Task: estimate the DFT-LDA result for vanadium ditelluride [P$\bar{3}$m1].
Answer: DOS within ~0.4 eV of E$_{F}$ 0.761 states/eV per atom, maximum site-projected spin moment 0.000 μB and spin polarisation of the electronic states near the Fermi level 38.42 %

Q: What does DFT (PBEsol) give for Zr4CoIr [I422]?
A: The DOS within ~0.4 eV of E$_{F}$ is 1.207 states/eV per atom.

Task: estimate the rMS-RPBEl result for Au$_{2}$VTa$_{5}$ [P$\bar{4}$m2].
Answer: magnetic moment per atom 0.26 Bohr magnetons per atom

Task: estimate the DFT (PBEsol) result for Nb5Ru [C2/m].
Answer: computed electronic band gap 0.00 eV

Task: estimate the r2SCAN meta-GGA result for Ba2LiCuAs2 [Amm2] (2 + 2 superlattice).
Answer: m$_{h}$* (harmonic average over directions) 0.426 m0

Q: What does DFT (PBEsol) give for Ni$_{2}$Co$_{2}$Fe [P4/n] (SL with (m, n) = (2, 2))?
A: The DOS within ~0.4 eV of E$_{F}$ is 1.113 states/eV per atom, the spin polarisation of the electronic states near the Fermi level is -52.93 % and the maximum site-projected spin moment is 2.619 μB.

Q: What does DFT (PBEsol) give for ordered Ba$_{0.5}$Sr$_{0.5}$ZrAs$_{2}$ [P$\bar{3}$m1] (SL with (m, n) = (2, 2))?
A: The formation energy per atom is -1.15 eV/atom.

Task: estimate the vdW-DF3-opt1 result for WBC [P2/c] (2 + 2 superlattice).
Answer: DOS within ~0.4 eV of E$_{F}$ 0.336 states/eV per atom

Q: What does DFT (PBEsol) give for RbKAuP [Ama2] (remark: doubtful: two programs disagree under PBEsol)?
A: The m$_{h}$* (harmonic average over directions) is 1.626 m0.

Q: What does HSE06 hybrid DFT give for CoIr$_{2}$MgC [P4/mmm] (remark: doubtful: it includes the strain energy of another functional's geometry)?
A: The formation energy per atom is -0.18 eV/atom.

Q: What does r2SCAN meta-GGA give for ordered Ca$_{2}$Pt$_{2}$Zn$_{0.5}$Cd$_{0.5}$ [Pmmn] (SL with (m, n) = (2, 2))?
A: The mean interatomic distance between cadmium and its 4 nearest neighbouring atoms is 2.737 angstrom.

Experimentally, InP (phase not stated) has a band gap of 1.35 eV (p-type layer).
Q: What does r2SCAN meta-GGA give for InP [P42/mnm]?
A: The computed electronic band gap is 1.17 eV.

Q: What does DFT (PBEsol) give for BiInTeSe [R3m] (SL with (m, n) = (1, 1))?
A: The formation energy per atom is -0.31 eV/atom.

Q: What does HSE06 hybrid DFT give for HgAgHf$_{4}$N$_{2}$ [P$\bar{3}$m1] (SL with (m, n) = (2, 2))?
A: The DOS within ~0.4 eV of E$_{F}$ is 0.320 states/eV per atom.

Task: estimate the HSE06+D3 result for germanium diselenide [P2$_{1}$/c].
Answer: average volume per atom 29.1 Å³ per atom

Q: What does r2SCAN meta-GGA give for CdAgLaP$_{2}$ [P3m1]?
A: The m$_{h}$* (harmonic average over directions) is 0.281 m0.

Task: estimate the rMS-RPBEl result for ordered AlP$_{0.5}$Sb$_{0.5}$ [R$\bar{3}$m].
Answer: DOS within ~0.4 eV of E$_{F}$ 0.348 states/eV per atom

Q: What does HSE06 hybrid DFT give for MgSrPF [P4/nmm]?
A: The computed electronic band gap is 2.51 eV.

Q: What does DFT (PBEsol) give for ordered Cs$_{0.5}$Rb$_{1.5}$PtBiSb [Amm2] (SL with (m, n) = (1, 1)) (remark: doubtful)?
A: The m$_{h}$* (harmonic average over directions) is 0.200 m0.

Q: What does DFT (PBEsol) give for HgMg$_{2}$As$_{2}$ [P3m1]?
A: The modulus of rigidity (Hill average) is 19.77 GPa, the E$_{VRH}$ is 53.31 GPa, the elastic stiffness c11 is 90.76 GPa, the elastic stiffness c12 is 55.92 GPa, the elastic stiffness c13 is 35.60 GPa and the elastic stiffness c33 is 92.59 GPa.

Task: estimate the r2SCAN meta-GGA result for Ir$_{2}$FeMo [P4/mmm].
Answer: DOS within ~0.4 eV of E$_{F}$ 0.734 states/eV per atom

Task: estimate the HSE06 hybrid DFT result for Ba$_{2}$Sr$_{2}$SbBiO [Cm] (SL with (m, n) = (2, 2)).
Answer: average Ba nearest-neighbor distance 2.860 angstrom and average Sr nearest-neighbor distance 2.703 angstrom

Task: estimate the WC result for Cu$_{2}$Cs$_{3}$I [P4/mmm] (remark: doubtful: it includes the strain energy of another functional's geometry).
Answer: formation energy per atom -0.24 eV/atom

Q: What does HSE06 hybrid DFT give for Nb$_{2}$ScHf [Cmm2]?
A: The formation energy per atom is 0.15 eV/atom.